Computed values

We ran DFT (r2SCAN) on monoclinic C3 Cr2 Nb2 (No. 12) and found that its γ (most stable face and termination, C-rich limit) is 1.99 J/m^2 and its work function Φ for the most stable facet and termination at the C-rich limit is 3.85 eV.
When cubic C4 Hf1 Nb3 (No. 221) is calculated with DFT (r2SCAN), the γ (most stable face and termination, C-rich limit) is 1.67 J/m^2 and the work function Φ for the most stable facet and termination at the C-rich limit is 3.42 eV.
We ran DFT (r2SCAN) on V6SiC4 (P63/mmc) (rich: C) and found that its γ (most stable face and termination, C-rich limit) is 2.48 J/m^2 and its work function Φ for the most stable facet and termination at the C-rich limit is 4.55 eV.
When orthorhombic C3 Ta1 Zr2 (No. 62) is calculated with DFT (r2SCAN), the γ (most stable face and termination, C-rich limit) is 1.57 J/m^2 and the work function Φ for the most stable facet and termination at the C-rich limit is 3.43 eV.